Within WC, infinite-layer SrCuO2 (P4/mmm) (-1.2% biaxial strain in the (100) plane) is found to have a near-Fermi-level density of states (DOS, window half-width ≈ 0.2 eV) of 0.180 states/eV per atom and a ⟨vF⟩ of 6.699 10⁵ m/s.

Within DFT (r2SCAN), NdIrInGa4 intermetallic (P4/mmm) (remark: doubtful: the run may have ended in a false, metastable or unconverged electronic or spin state) is found to have a near-Fermi-level density of states (DOS, window half-width ≈ 0.2 eV) of 2.022 states/eV per atom, a spin polarization around the Fermi energy of 19.39 % and a maximum spin magnetic moment on a single atom of 0.313 μ_B.

MnGe4Te5 (I4) was studied in DFT-PBEsol (remark: not the ground state), where its bulk elastic modulus equals 50 GPa.

Y3NiLiCuAl3 (P-62c) was studied in DFT (r2SCAN), where its V/N equals 19.4 Å^3/atom.